Simulation summary

Compound	Space group	Functional	Remark	Result
IrRh2Al3	P4/mmm	PET-MAD-S 1.6 (machine-learned potential)	-	elastic modulus C44 119.6 GPa; Voigt-Reuss-Hill Poisson ratio ν_VRH 0.247; longitudinal acoustic velocity (polycrystalline average) 5.741 km/s; S-wave velocity of the polycrystalline material 3.328 km/s; θ_D^el 463.9 K
ZrW2Cr2MoN6	P312, no. 149	MACE-MPA-0 (machine-learned potential)	-	elastic modulus C44 79.07 GPa; frequency of the highest optical mode at Γ in the computed cell 611.2 1/cm; Voigt-Reuss-Hill Poisson ratio ν_VRH 0.341; longitudinal acoustic velocity (polycrystalline average) 6.570 km/s; S-wave velocity of the polycrystalline material 3.229 km/s; θ_D^el 502.0 K
Mg2Sc2Ag3Zn	P-4m2, no. 115	PET-MAD-S 1.6 (machine-learned potential)	-	elastic modulus C44 44.45 GPa; Voigt-Reuss-Hill Poisson ratio ν_VRH 0.320
Zr3PtPd2Al3	P-62m, no. 189	PET-OMat-S (machine-learned potential)	doubtful: it relaxed to a cell whose proportions differ from the given one's by over 8%	elastic modulus C44 71.20 GPa; Voigt-Reuss-Hill Poisson ratio ν_VRH 0.387; longitudinal acoustic velocity (polycrystalline average) 4.835 km/s; S-wave velocity of the polycrystalline material 2.075 km/s; θ_D^el 266.7 K
ZrTiCu	P4/nmm, no. 129	MACE-MPA-0 (machine-learned potential)	-	elastic modulus C44 52.60 GPa; Voigt-Reuss-Hill Poisson ratio ν_VRH 0.334; longitudinal acoustic velocity (polycrystalline average) 4.869 km/s; S-wave velocity of the polycrystalline material 2.431 km/s; θ_D^el 313.1 K
CuGaSe2	I-42m	HSE06	-	elastic modulus C44 1.49 GPa; Voigt-Reuss-Hill Poisson ratio ν_VRH 0.362
CsIF6	R-3, no. 148	PET-MAD-S 1.6 (machine-learned potential)	-	elastic modulus C44 4.68 GPa; Voigt-Reuss-Hill Poisson ratio ν_VRH 0.242; longitudinal acoustic velocity (polycrystalline average) 2.475 km/s; S-wave velocity of the polycrystalline material 1.445 km/s; θ_D^el 179.5 K
BaPtAl2	R3m	SevenNet-0 (machine-learned potential)	-	elastic modulus C44 14.49 GPa; Voigt-Reuss-Hill Poisson ratio ν_VRH 0.323; longitudinal acoustic velocity (polycrystalline average) 3.834 km/s; S-wave velocity of the polycrystalline material 1.960 km/s; θ_D^el 221.7 K